Crystal & Case & Method & Bond length from V to F [Å] & Bond length from V to oxo [Å] & Shortest bond length from V to water [Å] & Longest bond length from V to water [Å] \\
\hline
aqueous [VOF(H2O)4]⁺ & distorted octahedral, doublet & B3LYP-D4/C-PCM with no outer waters & 1.846 & 1.585 & 2.065 & 2.278 \\
aqueous [VOF2(H2O)3] complex & distorted octahedral geometry, doublet spin state & B3LYP-D4/C-PCM with no outer waters & 1.881 & 1.595 & 2.081 & 2.415 \\